With r2SCAN, we obtain for CdIn2SeS3 in Imm2 a formation energy of -0.8 eV per atom.

With HSE06, we obtain for monoclinic Na$_{3}$SiTe$_{3}$ in P2$_{1}$/c a calculated band gap of 2.7 eV.

Calculations on monoclinic Ag$_{3}$Au$_{2}$ in C2/m with r²SCAN+rVV10 yield a shear modulus of 33 GPa and a Young's modulus of 91 GPa.

With r2SCAN, we obtain for the (011) surface of orthorhombic Ti$_{2}$GeO$_{6}$ in Ibam a surface energy of 0.6 J/m².

With r2SCAN, we obtain for inverse spinel magnesium gallate in Imma a density of 5.35 g/cm³, an energy above competing phases of 6 meV/atom and a cohesive energy of 5.07 eV/atom. As measured, MgGa2O4 (spinel, Fd-3m) has a density of 5.298 g/cm³ (X-ray density).

With r²SCANh, we obtain for triclinic Bi$_{8}$CoIn$_{7}$O$_{24}$ in P1 (spin-restricted) a volume of 14 Å³ per atom.

With RPBE, we obtain for the (100) surface of orthorhombic Pd$_{3}$Bi in Pmma an adsorption energy of S by RPBE of -0.89 eV.

Calculations on tetragonal Fe$_{4}$Co in I4/mmm with OFR2 yield a formation energy of -0.1 eV per atom.